First-principles data

r2SCAN+rVV10 predicts that a shorted capacitor of polar (Pca21) Hf0.5Zr0.5O2 (001) on Ti-ended TiN(111) and under Ta(110) (8 cation planes thick, ordered alloy, rock-salt TiN and bcc Ta strained to fit the film, abrupt single-domain model, polarization counted from cubic fluorite, polarized away from the top interface, planes counted from the interface that the polarization points away from) (remark: not checked against measurements; the film became distorted at an interface) has a mean cation Bader charge in cation plane 1 of 2.34 e, a mean cation Bader charge in cation plane 2 of 2.67 e, a mean cation Bader charge in cation plane 3 of 2.67 e, a mean cation Bader charge in cation plane 4 of 2.67 e, a mean cation Bader charge in cation plane 5 of 2.67 e and a mean cation Bader charge in cation plane 6 of 2.64 e. r2SCAN ΔSCF on r2SCAN+rVV10 geometries gives a surface O atom (bonded to H and Zn, and to Al of the adsorbate; donating an H bond to O; 0.6 Å above the adsorbate-free surface's top heavy atom) beside reacted AlEt3 (split into C4H10Al (on O) and C2H5 (on Zn)) on hydroxylated wurtzite ZnO(0001) surface with 5.6 OH per nm² in bridge sites (at a coverage of 0.92/nm²) (remark: its lab check passed, but had no case like this; the slab has an unscreened polarization field; other products may be lower) a final-state (screening) part of the O 1s shift (relative to the substrate's own line) of 1.32 eV.